Q: What does GGA-PBEsol give for O_i[0] in Nb5S2 in I4/mmm, #139 (35-atom simulation cell)?
A: The density of electronic states g(E) within roughly 0.4 eV on either side of the Fermi level is 0.651 states/eV per atom.

Task: estimate the optB88-vdW result for the (10-11) surface of SrMn2F6 in P-31m (14.0 Å film) (remark: doubtful: it includes the strain energy of another functional's geometry).
Answer: γ_surf 0.7 J m-2

Task: estimate the DFT-LDA result for Tl_In in Mg6InSn in P4/mmm, #123 (1/8 substitution) (remark: doubtful).
Answer: density of electronic states g(E) within roughly 0.4 eV on either side of the Fermi level 0.392 states/eV per atom

Q: What does r²SCAN give for V_Cu[0] (next to 4 As, 2 Cu and 8 Pd) in Pd4Cu3As in I4/mmm, #139 (32-site supercell, all Δμ = 0 relative to the elemental phases)?
A: The formation energy is 0.2 eV.